Simulation summary

WC gives a two-dimensional crystal of TiPtSe2STe (remark: doubtful: it includes the strain energy of another functional's geometry) a mixing energy relative to isostructural TiPtSe3Te and TiPtS3Te sheets of -4.222 meV/atom.